Task: estimate the transition-state theory on rev-vdW-DF2//r²SCAN+rVV10 result for the reaction [C4H9O3P]H* + MoO2Cl2 → [C4H9O3P]MoO2Cl* + HCl at a full inhibitor layer of butylphosphonic acid (bound by BuPO3H2 + OH* → PC4H10O3* + H2O; 3.4 per nm²) on amorphous SiO2 surface with an OH density of 4.1 nm⁻² (1.45 nm² periodic slab, gas held at 10 Pa) (remark: not checked against measurements; a chelated product may be lower; one patch of a glass that a learned potential made; the slab has a lower form; with estimated vibrations).
Answer: log10 of the net rate per site in s⁻¹ at 250 °C, for this reaction in the absence of competing ones 1.0, log10 of the net rate per site in s⁻¹ at 400 °C, for this reaction in the absence of competing ones 0.7 and log10 of the net rate per site in s⁻¹ at 550 °C, for this reaction in the absence of competing ones 0.5

Q: What does transition-state theory on r²SCAN+rVV10 give for the reaction Mo(PhEt)2 → C16H19Mo* + H* (by C-H scission; Mo(PhEt)2 = bis(ethylbenzene)molybdenum) at a full inhibitor layer of acetic acid (bound by AcOH → C2H3O2* + ½ H2; 7.4 per nm²) on W (110), bare (1.48 nm² periodic slab, gas held at 10 Pa) (remark: not checked against measurements; a structure isn't fully relaxed; from a constrained structure, not a true saddle; the final products' energy is unknown; the inhibitors move aside, over an unknown barrier; with estimated vibrations)?
A: The log10 of the net rate per site in s⁻¹ at 150 °C, for this reaction in the absence of competing ones is -51.3, the log10 of the net rate per site in s⁻¹ at 250 °C, for this reaction in the absence of competing ones is -42.1 and the log10 of the net rate per site in s⁻¹ at 350 °C, for this reaction in the absence of competing ones is -35.8.

Task: estimate the transition-state theory on r²SCAN+rVV10 result for the reaction [CHO2]* + Ru(tmm)(CO)3 → [CHO2]Ru(tmm)(CO)2* + CO (Ru(tmm)(CO)3 = tricarbonyl(trimethylenemethane)ruthenium) at a full inhibitor layer of HCOOH (bound by HCOOH + NH2* → CHO2* + NH3; 4.3 per nm²) on amorphous Si3N4 with 4.3 NH2 and 4.3 NH per 100 Å² of surface (1.16 nm² periodic slab, gas held at 10 Pa) (remark: not checked against measurements; an unconfirmed saddle; its edge-sharing tetrahedra may be unusually reactive; one patch of a glass that a learned potential made; the slab has a lower form; with estimated vibrations).
Answer: log10 of the net rate per site in s⁻¹ at 150 °C, for this reaction in the absence of competing ones -15.6, log10 of the net rate per site in s⁻¹ at 250 °C, for this reaction in the absence of competing ones -12.6 and log10 of the net rate per site in s⁻¹ at 350 °C, for this reaction in the absence of competing ones -10.6

Q: What does transition-state theory on r²SCAN+rVV10 give for the reaction Ru(EtCp)(NC4H4) → Ru(EtCp)* + NC4H4* (Ru(EtCp)(NC4H4) = (ethylcyclopentadienyl)(pyrrolyl)ruthenium) at a full inhibitor layer of (dimethylamino)trimethylsilane (bound by SiMe3(NMe2) → SiC5H14N* + ½ H2; 1.9 per nm²), less one molecule per cell, on Ru (0001), bare (1.57 nm² periodic slab, gas held at 10 Pa) (remark: not checked against measurements; from a constrained structure, not a true saddle; the product can fall back, so it assumes a further step that takes 1 s; with estimated vibrations)?
A: The log10 of the net rate per site in s⁻¹ at 150 °C, for this reaction in the absence of competing ones is 1.0, the log10 of the net rate per site in s⁻¹ at 250 °C, for this reaction in the absence of competing ones is 1.0 and the log10 of the net rate per site in s⁻¹ at 350 °C, for this reaction in the absence of competing ones is 1.0.